Calculated properties

When rhombohedral CaUO4 (10-11) with a cubic Cu (110) overlayer is calculated with r²SCAN+rVV10, the shortest nearest-neighbor distance across the interface is 1.91 angstrom and the interfacial dipole shift is 0.760 eV.
When cubic Cu3VSe4 (100) with a cubic Pt (100) overlayer is calculated with r²SCAN+rVV10, the shortest nearest-neighbor distance across the interface is 2.45 angstrom and the interfacial dipole shift is 0.898 eV.
We ran r²SCAN+rVV10 on cubic Y2O3 (110) with a tetragonal In (101) overlayer and found that its shortest nearest-neighbor distance across the interface is 2.20 angstrom and its interfacial dipole shift is 1.81 eV.
We ran r²SCAN+rVV10 on hexagonal MoTe2 (0001) with a hexagonal NbSe2 (0001) overlayer and found that its shortest nearest-neighbor distance across the interface is 3.74 angstrom and its interfacial dipole shift is 0.929 eV.
We ran r²SCAN+rVV10 on orthorhombic BaSiO3 (001) with a rhombohedral Ni3Se2 (01-12) overlayer and found that its shortest nearest-neighbor distance across the interface is 1.94 angstrom and its interfacial dipole shift is 1.07 eV.
We ran r²SCAN+rVV10 on rhombohedral Ga2O3 (0001) with a cubic ScB12 (111) overlayer and found that its shortest nearest-neighbor distance across the interface is 1.49 angstrom and its interfacial dipole shift is 0.747 eV.
When cubic NaI (100) with a tetragonal W2B (101) overlayer, fit 2 is calculated with r²SCAN+rVV10, the shortest nearest-neighbor distance across the interface is 2.69 angstrom and the interfacial dipole shift is 1.50 eV.
We ran r²SCAN+rVV10 on Pmmn Ag3Sn(001) on I4/mmm Ca4Sb2O(001) and found that its shortest nearest-neighbor distance across the interface is 2.82 angstrom and its interfacial dipole shift is 0.980 eV.
We ran r²SCAN+rVV10 on cubic SiC2N4 (111) with a cubic Pb (111) overlayer and found that its shortest nearest-neighbor distance across the interface is 2.53 angstrom.
When rhombohedral RbYS2 (10-14) with a cubic TiN (100) overlayer is calculated with r²SCAN+rVV10, the shortest nearest-neighbor distance across the interface is 2.49 angstrom and the interfacial dipole shift is 0.388 eV.
When monoclinic HfO2 (11-1) with a TaN (10-10) [P-6m2] overlayer is calculated with r²SCAN+rVV10, the shortest nearest-neighbor distance across the interface is 2.03 angstrom and the interfacial dipole shift is 0.118 eV.
We ran r²SCAN+rVV10 on orthorhombic CsS (010) with a trigonal Ti6O (0001) overlayer and found that its shortest nearest-neighbor distance across the interface is 2.38 angstrom and its interfacial dipole shift is 0.865 eV.
We ran r²SCAN+rVV10 on cubic InSb (111)A with a hexagonal Co (0001) overlayer and found that its shortest nearest-neighbor distance across the interface is 2.54 angstrom and its interfacial dipole shift is 0.787 eV.
We ran r²SCAN+rVV10 on orthorhombic FeAs2 (101) with an orthorhombic WTe2 (001) overlayer and found that its shortest nearest-neighbor distance across the interface is 2.56 angstrom and its interfacial dipole shift is -0.0314 eV.
We ran r²SCAN+rVV10 on C2/m TaSb2(001) on P63mc CdS(11-20), fit 2 and found that its shortest nearest-neighbor distance across the interface is 2.44 angstrom and its interfacial dipole shift is -0.880 eV.
We ran r²SCAN+rVV10 on P-3m1 SiTe2(0001) on Pmc21 AlInN2(100) [wurtzite (11-20)] and found that its shortest nearest-neighbor distance across the interface is 2.95 angstrom and its interfacial dipole shift is -0.0378 eV.